Computed values

crystal & symmetry & system & theory & remark & result \\
\hline
CuAuAgIn & P2$_1$/m & superlattice period 2 + 2 & DFT-r2SCAN & - & D(E) averaged from about 0.4 eV below to about 0.4 eV above E$_F$ 0.300 states/eV per atom \\
VRu2Si & Fm-3m & - & TM & not the ground state & D(E) averaged from about 0.4 eV below to about 0.4 eV above E$_F$ 0.700 states/eV per atom; spin polarization around the Fermi energy 72.16 %; maximum local spin moment 0.929 Bohr magnetons \\